compound  symmetry  case  functional  remark  result
triclinic HfW3C4  P-1  zirconium replacing tungsten (site 2 of 2), substitution level 1/12  PET-OMat-S (machine-learned potential)  -  substitution energy -2.92 eV
cubic Fr2LiInCl6  Fm-3m  silicon replacing indium, substitution level 1/4  DFT-PBEsol  doubtful: the moment doesn't fit the electron count, so bands are partly filled on this k-mesh  net spin moment of the cell 0.750 μB; largest spin moment on one atom 0.246 μB
tetragonal Ba3IrO7  P4/mbm  (100) surface plane, 11.6 Å thick film  SevenNet-0 (machine-learned potential)  -  surface energy 0.38 J/m²
tetragonal Hf4SiP  P4/mcc  tantalum replacing hafnium, substitution level 1/16  rev-vdW-DF2  doubtful: it includes the strain energy of another functional's geometry  substitution energy 0.57 eV
monoclinic ordered Bi2S2.5Se0.5  C2/m  (010) surface plane, 6.1 Å thick film  SCAN  -  electron affinity 4.68 eV
monoclinic Hf6NbC4N3  Cm  neutral hafnium vacancy (site 4 of 6), 42-site supercell  DFT-HSE06  -  density of states within about 0.4 eV of the Fermi level 0.200 states/eV per atom
orthorhombic CuAgCr2Sn2Se8  Imm2  -  GAM  -  net moment 0.43 μB per atom
rhombohedral AuSb  R-3m  (11-20) surface plane, 8.2 Å thick film  DFT-r2SCAN  -  mean distance to the nearest neighbour 2.661 Å; distance between the film's outermost nuclei 6.559 Å; shortest distance between two atoms 2.654 Å
trigonal In5AlN5As  P3m1  germanium replacing aluminum, substitution level 1/4  MACE-MPA-0 (machine-learned potential)  -  substitution energy 2.53 eV
triclinic Cd4HgS4Se  P1  arsenic replacing sulfur (site 4 of 4), substitution level 1/12  r2SCAN+D3(BJ)  -  substitution energy 2.09 eV
cubic Ba2AlTaO6 (barium aluminum tantalate)  Fm-3m  neutral tantalum-on-aluminum antisite, 40-site supercell  r2SCANh  doubtful  net spin moment of the cell 0.500 μB; largest spin moment on one atom 0.210 μB
tetragonal Ca2AuCu3Ge4  P-4m2  neutral gold-on-germanium antisite (site 1 of 3), 30-site supercell  DFT-r2SCAN  -  mean outward shift of the defect site's first shell of neighbours 0.116 Å; largest shift of a host atom 0.124 Å